Simulation summary

We ran Stillinger-Weber (force field) on trigonal Hg2STe [P3m1] (uniaxial [0001] strain of +2%) (remark: without LO-TO splitting) and found that its top optical phonon is 328 cm⁻¹.

When trigonal Si6C5Ge [P3m1] is calculated with rev-vdW-DF2, the energy of formation is -0.07 eV per atom.